First-principles data

We ran r2SCAN+rVV10, for the best-conducting or the mean polarisation on NaHgI (space group Cmcm) and found that its photon energy at which the interband ε_2 reaches 1 for the best-conducting or the mean polarization is 0.39 eV and its lowest plasmon energy for the most conductive or the average polarisation is 1.08 eV.

We ran r2SCAN, for the best-conducting or the mean polarisation on alpha-MoSi2 and found that its photon energy at which the interband ε_2 reaches 1 for the best-conducting or the mean polarization is 0.78 eV.

When BaMg2IrH8 (space group R-3m) is calculated with r2SCAN+rVV10, for the best-conducting or the mean polarisation, the photon energy at which the interband ε_2 reaches 1 for the best-conducting or the mean polarization is 0.44 eV and the lowest plasmon energy for the most conductive or the average polarisation is 2.05 eV.

We ran r2SCAN+rVV10, for the best-conducting or the mean polarisation on K2Hf3Se6 (space group C2/m) and found that its photon energy at which the interband ε_2 reaches 1 for the best-conducting or the mean polarization is 2.18 eV and its lowest plasmon energy for the most conductive or the average polarisation is 1.46 eV.

When SrGaN (space group P4/nmm) is calculated with r2SCAN, for the best-conducting or the mean polarisation, the photon energy at which the interband ε_2 reaches 1 for the best-conducting or the mean polarization is 0.74 eV and the lowest plasmon energy for the most conductive or the average polarisation is 0.76 eV.

When CaTaN2 (space group R-3m) is calculated with r2SCAN+rVV10, for the best-conducting or the mean polarisation, the photon energy at which the interband ε_2 reaches 1 for the best-conducting or the mean polarization is 0.61 eV and the lowest plasmon energy for the most conductive or the average polarisation is 1.96 eV.

We ran r2SCAN+rVV10, for the best-conducting or the mean polarisation on Ag2ZnCl6 (space group C2) and found that its photon energy at which the interband ε_2 reaches 1 for the best-conducting or the mean polarization is 0.59 eV and its lowest plasmon energy for the most conductive or the average polarisation is 2.89 eV.

When NeHfCl3 (space group P6_3/mmc) is calculated with r2SCAN+rVV10, for the best-conducting or the mean polarisation, the photon energy at which the interband ε_2 reaches 1 for the best-conducting or the mean polarization is 0.35 eV and the lowest plasmon energy for the most conductive or the average polarisation is 2.49 eV.

We ran r2SCAN+rVV10, for the best-conducting or the mean polarisation on NaSn2As2 (space group R-3m) and found that its photon energy at which the interband ε_2 reaches 1 for the best-conducting or the mean polarization is 0.82 eV and its lowest plasmon energy for the most conductive or the average polarisation is 0.64 eV.

We ran r2SCAN+rVV10, for the best-conducting or the mean polarisation on YGaI (space group P-3m1) and found that its photon energy at which the interband ε_2 reaches 1 for the best-conducting or the mean polarization is 0.61 eV.

We ran r2SCAN+rVV10, for the best-conducting or the mean polarisation on TlSe-type InGaTe2 (space group I4/mcm) and found that its photon energy at which the interband ε_2 reaches 1 for the best-conducting or the mean polarization is 0.89 eV.

When Li2Sb (space group P-62m) is calculated with r2SCAN, for the best-conducting or the mean polarisation, the photon energy at which the interband ε_2 reaches 1 for the best-conducting or the mean polarization is 0.91 eV and the lowest plasmon energy for the most conductive or the average polarisation is 2.95 eV.

When KTa3S6 (space group P-62m) is calculated with r2SCAN, for the best-conducting or the mean polarisation, the photon energy at which the interband ε_2 reaches 1 for the best-conducting or the mean polarization is 2.40 eV and the lowest plasmon energy for the most conductive or the average polarisation is 1.11 eV.

When KTh2Sb4Te2 (space group I4/mmm) is calculated with r2SCAN+rVV10, for the best-conducting or the mean polarisation, the photon energy at which the interband ε_2 reaches 1 for the best-conducting or the mean polarization is 0.53 eV and the lowest plasmon energy for the most conductive or the average polarisation is 14.56 eV.

When WOF2 (space group C2/m) is calculated with r2SCAN+rVV10, for the best-conducting or the mean polarisation, the photon energy at which the interband ε_2 reaches 1 for the best-conducting or the mean polarization is 4.46 eV and the lowest plasmon energy for the most conductive or the average polarisation is 3.46 eV.

We ran r2SCAN+rVV10, for the best-conducting or the mean polarisation on Tl2Nb3S6 (space group R32) and found that its photon energy at which the interband ε_2 reaches 1 for the best-conducting or the mean polarization is 0.51 eV and its lowest plasmon energy for the most conductive or the average polarisation is 0.70 eV.